First-principles data

r2SCAN+D3(BJ)-ATM predicts that LiH4PCO3 (P21/c) has an electron effective mass of 0.61 m0.